Calculated properties

cubic C (carbon) (space group Fd-3m, No. 227), C PKA, bonded to 4 C, 184-atom cell at 0 K, kicked along [-1 -0.32 -0.49], 54° from pointing at a bonded neighbour, on a line that passes 0.4 Å from the C atom 2.9 Å ahead by r2SCAN molecular dynamics (remark: not checked against measurements; from the kinematics of one head-on collision with a free atom) -> threshold Xe ion energy for any lasting displacement damage 133 eV, knock-on threshold Eth (incident electron energy, any stable defect) 189 keV
cubic Si (silicon) (space group Fd-3m, No. 227), Si PKA, bonded to 4 Si, 144-atom cell at 0 K, kicked along [0.69 1 -0.38], 54° from pointing at a bonded neighbour, on a line that passes 1.2 Å from the Si atom 4.3 Å ahead by r2SCAN molecular dynamics (remark: not checked against measurements; may be too low, as the damage wasn't relaxed; from the kinematics of one head-on collision with a free atom) -> threshold Xe ion energy for any lasting displacement damage 19.6 eV, knock-on threshold Eth (incident electron energy, any stable defect) 129 keV
cubic MgO (magnesium oxide) (space group Fm-3m, No. 225), O PKA, bonded to 6 Mg, 184-atom cell at 0 K, kicked about 3° off [110], 44° from pointing at a bonded neighbour, on a line that passes 0.2 Å from the O atom 3.0 Å ahead by r2SCAN molecular dynamics (remark: this method missed its lab check in oxides; from the kinematics of one head-on collision with a free atom) -> threshold Xe ion energy for any lasting displacement damage 50.9 eV, knock-on threshold Eth (incident electron energy, any stable defect) 128 keV
Si3N4 (silicon nitride), Si PKA, β-Si3N4 structure, bonded to 4 N, 182-atom cell at 0 K, kicked about 3° off the line of one of its bonds, away from that neighbour, 68° from pointing at a bonded neighbour, 87° from the c axis, on a line that passes 1.4 Å from the N atom 4.8 Å ahead by r2SCAN molecular dynamics (remark: not checked against measurements; from the kinematics of one head-on collision with a free atom) -> threshold Xe ion energy for any lasting displacement damage 64.4 eV, knock-on threshold Eth (incident electron energy, any stable defect) 355 keV
Al2O3 (alumina), O PKA, corundum structure, bonded to 4 Al, 190-atom cell at 0 K, kicked about 3° off [-1010], 48° from pointing at a bonded neighbour, on a line that passes 0.1 Å from the O atom 2.5 Å ahead by r2SCAN molecular dynamics (remark: this method missed its lab check in oxides; the damage healed quickly in one run near room temperature; from the kinematics of one head-on collision with a free atom) -> threshold Xe ion energy for any lasting displacement damage 55.8 eV, knock-on threshold Eth (incident electron energy, any stable defect) 139 keV
Ge (space group Fd-3m), recoiling Ge atom, bonded to 4 Ge, 144-atom cell at 0 K, kicked along [-1 -0.52 -0.09], 43° from pointing at a bonded neighbour, on a line that passes 1.2 Å from the Ge atom 3.8 Å ahead by r2SCAN molecular dynamics (remark: not checked against measurements; from the kinematics of one head-on collision with a free atom) -> threshold Xe ion energy for any lasting displacement damage 17.9 eV, knock-on threshold Eth (incident electron energy, any stable defect) 392 keV